Computed values

When Mo2Co3Ir3 (Amm2) is calculated with r2SCAN meta-GGA, the d<sub>NN</sub>(Mo–Ir) is 2.58 Å, the d<sub>NN</sub>(Mo–Co) is 2.59 Å and the d<sub>NN</sub>(Co–Ir) is 2.61 Å.

When NbVW2S8 (Pmm2) is calculated with r2SCAN+rVV10, the modulus of rigidity is 34.7 GPa, the E-modulus is 86.5 GPa, the Poisson ratio is 0.24, the crystallographic density D<sub>x</sub> is 5.80 g/cm³, the bulk modulus is 41.9 GPa and the elastic anisotropy index Aᵁ is 6.8.

When Cu<sub>4</sub>Ge<sub>2</sub>Ni<sub>3</sub> (No. 189) is calculated with r2SCAN meta-GGA, the absolute value of the nuclear quadrupole coupling constant of germanium is 38.1 MHz and the highest-frequency Ge NQR line is 6.34 MHz.

When Ba(O2)2 (P21/c) is calculated with r2SCAN meta-GGA, the width of the fully spin-polarized energy window below the VBM is 0.50 eV and the energy separation between the spin-up and spin-down conduction band minima is 3.93 eV.

When Au<sub>6</sub>Zn<sub>5</sub> (No. 71) is calculated with r2SCAN meta-GGA, the unscreened plasma frequency is 7.71 eV, the r.m.s. Fermi speed is 12.1 ×10⁵ m/s, the ρ·λ is 10.4 ×10⁻¹⁶ Ω m², the smallest intraband plasma frequency is 7.15 eV, the ω<sub>p</sub>,max is 8.16 eV and the ρλ along the most favorable axis is 9.30 ×10⁻¹⁶ Ω m².

When Y2Al3 (Cmce) is calculated with r2SCAN meta-GGA, the real part of the dielectric function at 633 nm is -2.3 and the imaginary permittivity ε″ at 633 nm is 18.

When W3IrB3 (Cmcm) is calculated with r2SCAN meta-GGA, the per-atom electron population of the occupied W(5d) states is 4.9, the tungsten 5d band centre (filled states only, Fermi level at zero) is -3.92 eV, the per-atom electron population of the occupied Ir(5d) states is 7.8, the iridium 5d band centre (filled states only, Fermi level at zero) is -4.41 eV, the per-atom electron population of the occupied B(2p) states is 2.6 and the boron 2p band centre (filled states only, Fermi level at zero) is -5.80 eV.

When hcp gold is calculated with r2SCAN meta-GGA, the distance between nearest gold atoms is 2.89 Å.

We ran r2SCAN meta-GGA on AuCoMg<sub>2</sub>N (No. 123) and found that its V/N is 14 Å³ per atom.

When Fe2MnAl (P4/mmm) is calculated with r2SCAN meta-GGA, the unscreened plasma frequency is 3.80 eV, the r.m.s. Fermi speed is 3.41 ×10⁵ m/s, the ρ·λ is 14.2 ×10⁻¹⁶ Ω m², the smallest intraband plasma frequency is 3.39 eV, the ω<sub>p</sub>,max is 4.00 eV and the ρλ along the most favorable axis is 13.8 ×10⁻¹⁶ Ω m².

When NaO<sub>6</sub>ReSr<sub>2</sub> (No. 14) is calculated with r2SCAN shifted to the HSE06 gap, the long-wavelength refractive index is 2.11, the ion-clamped dielectric constant is 4.46, the refractive index n (λ = 589 nm) is 2.21, the long-wavelength refractive-index anisotropy is 0.017, the birefringence at a wavelength of 589 nm is 0.021 and the Abbe's number is 15.

We ran r2SCAN meta-GGA on Co<sub>3</sub>Pt<sub>2</sub>Rh<sub>2</sub> (No. 12) and found that its V/N is 13 Å³ per atom.

We ran r2SCAN meta-GGA on Pd<sub>3</sub>Sr<sub>2</sub>Zn<sub>2</sub> (No. 12) and found that its imaginary part of the interband dielectric function at 3 eV is 7.7 and its imaginary part of the interband dielectric function at 5 eV is 3.5.

When heteromorphite (Pb<sub>7</sub>S<sub>19</sub>Sb<sub>8</sub>) is calculated with r2SCAN+rVV10, the per-atom electron population of the occupied Pb(6s) states is 1.9, the centre of gravity of the occupied Pb 6s states with respect to the top of the valence band is -6.89 eV, the per-atom electron population of the occupied Pb(6p) states is 1.5, the per-atom electron population of the occupied Sb(5s) states is 1.8, the centre of gravity of the occupied Sb 5s states with respect to the top of the valence band is -8.40 eV and the per-atom electron population of the occupied Sb(5p) states is 2.4.

We ran r2SCAN shifted to the HSE06 gap on Cl<sub>4</sub>Li<sub>2</sub>Pb (No. 122) and found that its long-wavelength refractive index is 1.87, its ion-clamped dielectric constant is 3.49, its refractive index n (λ = 589 nm) is 1.92, its long-wavelength refractive-index anisotropy is 0.044, its birefringence at a wavelength of 589 nm is 0.049 and its Abbe's number is 26.

When O<sub>6</sub>PuRbSe (No. 1) is calculated with r2SCAN shifted to the HSE06 gap, the direct absorption edge (α = 1 μm⁻¹) is 2.98 eV, the calculated absorption threshold measured from the band-gap energy is 0.01 eV, the direct absorption edge (α = 10 μm⁻¹) is 3.19 eV, the absorption coefficient at 589 nm from direct transitions is 0.00 per μm and the ideal solar cell efficiency for a 0.5 μm thick absorber with direct absorption only is 4.7 %.